| Compound | Case | Method | Remark | Result |
|---|---|---|---|---|
| amorphous SiO₂ with 4.1 OH per 100 Å² of surface | reaction O-H* + SiH2I2 → O-SiH2I* + HI, supercell area 1.45 nm², p_gas = 10 Pa | transition-state theory on optB88-vdW//r2SCAN+rVV10 | r2SCAN+rVV10 missed its lab check on sticking probabilities; one patch of a glass that a learned potential made; the slab has a lower form | log10 of the net rate per site in s⁻¹, ignoring competing reactions (150 °C) -3.4; log10 of the net rate per site in s⁻¹, ignoring competing reactions (250 °C) -3.0; log10 of the net rate per site in s⁻¹, ignoring competing reactions (350 °C) -2.7; log10 of the net rate per site in s⁻¹, ignoring competing reactions (450 °C) -2.4 |
| amorphous Al₂O₃ with 7.2 OH per 100 Å² of surface | reaction MoCl5 → MoCl4* + Cl* at a full inhibitor layer of benzenethiol (bound by PhSH + OH* → C6H5S* + H2O; 2.7 per nm²), less one molecule per cell,, supercell area 1.11 nm², p_gas = 10 Pa | transition-state theory on optB88-vdW//r2SCAN+rVV10 | not checked against measurements; one patch of a glass that a learned potential made; the product can fall back, so it assumes a further step that takes 1 s; the slab has a lower form; with estimated vibrations | log10 of the net rate per site in s⁻¹, ignoring competing reactions (250 °C) -4.0; log10 of the net rate per site in s⁻¹, ignoring competing reactions (400 °C) -5.0; log10 of the net rate per site in s⁻¹, ignoring competing reactions (550 °C) -6.6 |
| amorphous Si3N4 with 4.3 NH2 and 4.3 NH per nm² | reaction N-H* + HfCpCl3 → N-HfCl3* + CpH (HfCpCl3 = trichloro(cyclopentadienyl)hafnium), 1.16 nm² cell, gas at 10 Pa | transition-state theory on optB88-vdW//r2SCAN+rVV10 | r2SCAN+rVV10 missed its lab check on sticking probabilities; its edge-sharing tetrahedra may be unusually reactive; one patch of a glass that a learned potential made; the slab has a lower form; with estimated vibrations | log10 of the net rate per site in s⁻¹, ignoring competing reactions (150 °C) -5.7; log10 of the net rate per site in s⁻¹, ignoring competing reactions (250 °C) -4.8; log10 of the net rate per site in s⁻¹, ignoring competing reactions (350 °C) -4.6; log10 of the net rate per site in s⁻¹, ignoring competing reactions (450 °C) -4.5 |
| Mo (110), bare | reaction MoO2(acac)2 → C10H13MoO6* + H* (by C-H scission; MoO2(acac)2 = bis(acetylacetonato)dioxomolybdenum) at a full inhibitor layer of acetic acid (bound by AcOH → C2H3O* + O* + ½ H2; 3.9 per nm²), less one molecule per cell,, supercell area 1.54 nm², p_gas = 10 Pa | transition-state theory on r2SCAN+rVV10 | not checked against measurements; assumes that the H is carried off; no path to this product was searched; with estimated vibrations | log10 of the net rate per site in s⁻¹, ignoring competing reactions (150 °C) -0.7; log10 of the net rate per site in s⁻¹, ignoring competing reactions (250 °C) 1.9; log10 of the net rate per site in s⁻¹, ignoring competing reactions (350 °C) 3.5 |
| amorphous HfO₂ with 6.7 OH per 100 Å² of surface | reaction Hf(NEtMe)4 → HfC12H32N4(H)* (in which the surface's O-H bond parts, with what it took from the surface in brackets; Hf(NEtMe)4 = tetrakis(ethylmethylamido)hafnium) at a full inhibitor layer of butanethiol (bound by BuSH + OH* → C4H9S* + H2O; 3.3 per nm²), less one molecule per cell,, supercell area 1.19 nm², p_gas = 10 Pa | transition-state theory on HSE06-D3(BJ)//r2SCAN+rVV10 | not checked against measurements; from a constrained structure, not a true saddle; one patch of a glass that a learned potential made; the product can fall back, so it assumes a further step that takes 1 s; with estimated vibrations | log10 of the net rate per site in s⁻¹, ignoring competing reactions (150 °C) -0.3; log10 of the net rate per site in s⁻¹, ignoring competing reactions (250 °C) -4.2; log10 of the net rate per site in s⁻¹, ignoring competing reactions (350 °C) -6.7 |
| Ru (0001), bare | reaction HfCp(NMe2)3 → C11H22HfN3* + H* (by C-H scission; HfCp(NMe2)3 = (cyclopentadienyl)tris(dimethylamido)hafnium) at a full inhibitor layer of benzotriazole (bound by benzotriazole → C6H5N3*; 1.9 per nm²), less one molecule per cell,, supercell area 1.57 nm², p_gas = 10 Pa | transition-state theory on rev-vdW-DF2//r2SCAN+rVV10 | not checked against measurements; a spectator ligand has slipped on or left its metal; assumes that the H is carried off; with estimated vibrations | log10 of the net rate per site in s⁻¹, ignoring competing reactions (150 °C) 3.5; log10 of the net rate per site in s⁻¹, ignoring competing reactions (250 °C) 1.6; log10 of the net rate per site in s⁻¹, ignoring competing reactions (350 °C) 0.2 |
| W (110), bare | reaction Mo(NMe2)4 → Mo(NMe2)3* + NMe2* (Mo(NMe2)4 = tetrakis(dimethylamido)molybdenum) at a full inhibitor layer of butanethiol (bound by BuSH → C4H9* + S* + ½ H2; 2.7 per nm²), less one molecule per cell,, supercell area 1.48 nm², p_gas = 10 Pa | transition-state theory on optB88-vdW//r2SCAN+rVV10 | not checked against measurements; from a constrained structure, not a true saddle; its electronic state is in doubt; the inhibitors move aside, over an unknown barrier; the top may be a constrained point on the way into the layer; with estimated vibrations | log10 of the net rate per site in s⁻¹, ignoring competing reactions (150 °C) -8.0; log10 of the net rate per site in s⁻¹, ignoring competing reactions (250 °C) -6.9; log10 of the net rate per site in s⁻¹, ignoring competing reactions (350 °C) -6.7 |